{"compound": "Y5Si3", "space_group": "P63/mcm", "system": "-1.5% uniaxial strain along [0001]", "method": "TPSS", "density of electronic states g(E) within roughly 0.4 eV on either side of the Fermi level [states/eV per atom]": 0.649}
{"compound": "spinel Co2TiO4", "space_group": "Fd-3m", "method": "WC", "remark": "doubtful: the average over energy may be far from the value at the Fermi level itself, and can even change the other way", "spin polarisation near the Fermi level [%]": -94.16}
{"compound": "IrCoAl2", "space_group": "Fm-3m", "system": "+2% [111] uniaxial strain, lateral dimensions fixed", "method": "GGA-PBEsol", "calculated band gap E_g [eV]": 0.0}
{"compound": "L21 Co2FeAl", "system": "uniaxially strained by +1.5% along [001]", "method": "CHGNet 0.3.0 (machine-learned potential)", "strain-induced change in total energy [meV atom⁻¹]": 0.349, "longitudinal stress in uniaxial tension (+) or compression (−) [GPa]": 0.578}
{"compound": "InGaAl2N4", "space_group": "Pm", "method": "GGA-PBEsol", "a-axis length [Å]": 5.241, "lattice constant b [Å]": 3.220, "c lattice constant [Å]": 5.610, "volumetric mass density [g/cm^3]": 5.165, "mean NN distance [Å]": 1.923, "interaxial angle β in the conventional cell [°]": 90.35}
{"compound": "Cs2AgTlCl6", "space_group": "P4/mmm", "method": "SevenNet-0 (machine-learned potential)", "volume [Å^3/atom]": 32}
{"compound": "TlLiTi4O8", "space_group": "F-43m", "method": "RPBE", "density of electronic states g(E) within roughly 0.4 eV on either side of the Fermi level [states/eV per atom]": 0.388, "spin polarisation near the Fermi level [%]": 21.10, "largest local magnetic moment (spin contribution) [μB]": 0.212}
{"compound": "SiO2", "space_group": "C2221", "system": "-4.5% biaxial strain in the (100) plane", "method": "HSE", "calculated band gap E_g [eV]": 7.7, "experiment": "unstrained SiO2 (hexagonal, P3121): band gap 8.9 eV (direct)"}